## Ga5InB2As8 (R3m)
PET-OMat-S (machine-learned potential) results
remark: without LO-TO splitting
highest phonon wavenumber at q = 0 (without LO–TO splitting): 605 cm-1

## PdRh4La2As3 (P-4m2)
r²SCAN results
ΔEf: -0.95 eV atom⁻¹

## Al2Cu2SiGeSe8 (C2)
SevenNet-0+D3(BJ) (machine-learned potential) results
polycrystalline shear modulus in the Voigt-Reuss-Hill approximation: 20.17 GPa
VRH-averaged elastic modulus E: 52.51 GPa
isotropic Poisson ratio (VRH): 0.301
polycrystalline P-wave velocity: 3.859 km s⁻¹
polycrystalline transverse sound velocity: 2.058 km s⁻¹
θD from elastic constants: 241.6 K

## PtSSe (P63mc)
SCAN results
average electron effective mass: 0.26 m₀

## Cd2SeTe (P4/nmm)
r2SCAN+rVV10 results
V/N: 25.4 Å³/atom

## ReSeTe (P63mc)
PET-OMat-S (machine-learned potential) results
remark: doubtful: it includes the strain energy of another functional's geometry
ΔEf: 0.05 eV atom⁻¹

## SnZrS4 (P-4m2), -3% uniaxial strain along [001]
HSE06 results
unit-cell edge length a: 7.426 Å
lattice parameter c: 10.18 Å
crystallographic density Dx: 4.000 g/cm³
average nearest-neighbor distance: 2.549 Å
smallest first-neighbour distance of sulfur: 2.532 Å
distance from sulfur to the furthest atom in its first coordination sphere: 2.592 Å

## SnAl5Ni6 (Cmmm)
r²SCAN results
crystallographic density Dx: 6.788 g/cm³
average nearest-neighbor distance: 2.468 Å
unit-cell edge length a: 4.081 Å
lattice constant b: 12.28 Å
lattice parameter c: 5.912 Å
average distance from the Sn site to its 8 nearest neighbors: 2.590 Å

## InCs2Cl5 (P4/mmm)
r²SCAN results
average electron effective mass: 0.65 m₀

## SnAl2GaLa2 (Ama2)
PBEsol results
ΔEf: -0.64 eV atom⁻¹

## Al8Cu3NiRu4 (Amm2), -1% biaxial strain in the (010) plane
PBEsol results
D(E) averaged from about 0.4 eV below to about 0.4 eV above EF: 0.360 states/eV per atom
strain energy: 2.460 meV/atom
mean in-plane stress σ∥ (positive = tensile): -2.927 GPa

## NiRuTiSi3 (Pm)
HSE06 results
ΔEf: -0.58 eV atom⁻¹